formula; case; method; remark; enthalpy at 298 K with respect to the infinitely separated reactants [kJ mol⁻¹]
prereaction complex for the ligand exchange Ti(CH3)Cl3(g) + Al(C2H5)3(g) → Ti(C2H5)Cl3(g) + Al(C2H5)2(CH3)(g); total electron spin 0; PBE0-D3(BJ)//ωB97X-D3(BJ); not checked against measurements; -31.4
the product complex of the gas-phase ligand exchange SiHI2CH3 + Al(CH3)3 → SiI2(CH3)2 + AlH(CH3)2; singlet; r2SCAN-D4//ωB97X-D3(BJ); not checked against measurements; -46.8
reactant complex (RC) of the protolysis Rh(OH)Cl2(g) + H2O(g) → Rh(OH)2Cl(g) + HCl(g); total electron spin 0; r2SCAN-D4//ωB97X-D3(BJ); "not checked against measurements; a ground state's spin is unsure"; -86.7
prereaction complex for the ligand exchange AlF3(g) + BBr3(g) → AlBrF2(g) + BBr2F(g); total electron spin 0; ωB97M-V//ωB97X-D3(BJ); not checked against measurements; -43.3
entrance-channel complex of the protolysis TaF5(g) + CH3C(O)OH(g) → Ta(CH3C(O)O)F4(g) + HF(g); total electron spin 0; PW6B95-D3(BJ)//ωB97X-D3(BJ); not checked against measurements; -117.8
intermediate minimum on the potential energy surface for the gas-phase ligand exchange CoCl2 + Zn(C2H5)2 → Co(C2H5)Cl + Zn(C2H5)Cl; quartet, with both the old and the new bonds; PBE0-D3(BJ)//ωB97X-D3(BJ); not checked against measurements; -93.9
reactant complex of the gas-phase silylation Ru(CH2CHCH2)2(cod) + Si2H6 → Ru(CH2CHCH2)(SiH3)(cod) + SiH3CH2CHCH2; "singlet; cod: 1,5-cyclooctadiene"; PBE0-D3(BJ)//ωB97X-D3(BJ); not checked against measurements; 42.2
reactant complex of the gas-phase ligand exchange Ni(acac)2 + AlH(CH3)2 → NiH(acac) + Al(acac)(CH3)2; "triplet; acac: acetylacetonate"; r2SCAN-D4//ωB97X-D3(BJ); "not checked against measurements; a ground state's spin is unsure"; -123.1
MoO(CH3)4···Al(CH3)2Cl product complex formed by gas-phase ligand exchange between MoO(CH3)3Cl and Al(CH3)3; total electron spin 0; PBE0-D3(BJ)//ωB97X-D3(BJ) (ωB97X-V for some structures); not checked against measurements; -113.9
pre-reaction complex of the gas-phase protonolysis Zr(N(CH3)2)4 + N2H4 → Zr(N(CH3)2)3(NH2NH) + HN(CH3)2; total electron spin 0; PBE0-D3(BJ)//ωB97X-D3(BJ); not checked against measurements; -50.1
the product complex of the gas-phase protolysis Rh(MeCp)(chd) + CH3CH2OH → Rh(CH3CH2O)(chd) + MeCpH; "singlet; MeCpH: 1-methylcyclopentadiene, chd: 1,3-cyclohexadiene"; PW6B95-D3(BJ)//ωB97X-D3(BJ); not checked against measurements; 94.6
pre-abstraction complex for Nb(CH3O)5 + CH3 → Nb(CH3O)4(HCHO) + CH4 (gas phase); doublet spin state; ωB97M-V//ωB97X-D3(BJ); not checked against measurements; -7.7
the product complex of the gas-phase ligand exchange NbH2Cl3 + AlH3 → NbH3Cl2 + AlH2Cl; singlet; PW6B95-D3(BJ)//ωB97X-D3(BJ); not checked against measurements; -154.9
WOClF3···SiF(CH3)3 product complex formed by gas-phase ligand exchange between WOF4 and SiCl(CH3)3; total electron spin 0; r2SCAN-D4//ωB97X-D3(BJ); not checked against measurements; -70.8
reactant complex of the gas-phase abstraction Rh(EtCp)(cod) + OH → Rh(cyclo[C(CH2CH2)CHCHCHCH])(cod) + H2O; "doublet; cod: 1,5-cyclooctadiene"; PBE0-D3(BJ)//ωB97X-D3(BJ); not checked against measurements; -61.5
intermediate of the gas-phase oxidative addition NbCp(CO)3 + CH4 → NbH(CH3)Cp(CO)3; spin singlet, new bonds made and old ones not yet broken, off-path; ωB97M-V//ωB97X-D3(BJ); not checked against measurements; -34.5